gaseous GeF2(OH) (name: difluoro(hydroxo)germanium) was studied in ωB97M-V//ωB97X-D3(BJ), where its weight of Ge-centered 4s orbitals in the relaxed anion's excess-electron orbital equals 36 %, its weight of Ge-centered 4p orbitals in the relaxed anion's excess-electron orbital equals 27 %, its weight of F-centered 2p orbitals in the relaxed anion's excess-electron orbital equals 19 %, its weight of O-centered 2p orbitals in the relaxed anion's excess-electron orbital equals 11 % and its root-mean-square orbital radius r$_{rms}$ of the excess electron (relaxed anion) equals 1.7 Å.
gaseous GeF(OH)2 (name: fluorodihydroxogermanium) was studied in ωB97M-V//ωB97X-D3(BJ), where its weight of Ge-centered 4s orbitals in the relaxed anion's excess-electron orbital equals 32 %, its weight of Ge-centered 4p orbitals in the relaxed anion's excess-electron orbital equals 27 %, its weight of O-centered 2p orbitals in the relaxed anion's excess-electron orbital equals 26 %, its weight of F-centered 2p orbitals in the relaxed anion's excess-electron orbital equals 7 % and its root-mean-square orbital radius r$_{rms}$ of the excess electron (relaxed anion) equals 1.8 Å.
gaseous GeF3Br (name: bromotrifluorogermane) was studied in ωB97M-V//ωB97X-D3(BJ), where its weight of Ge-centered 4s orbitals in the relaxed anion's excess-electron orbital equals 34 %, its weight of Br-centered 4p orbitals in the relaxed anion's excess-electron orbital equals 31 %, its weight of F-centered 2p orbitals in the relaxed anion's excess-electron orbital equals 17 %, its weight of Ge-centered 4p orbitals in the relaxed anion's excess-electron orbital equals 12 % and its root-mean-square orbital radius r$_{rms}$ of the excess electron (relaxed anion) equals 2.0 Å.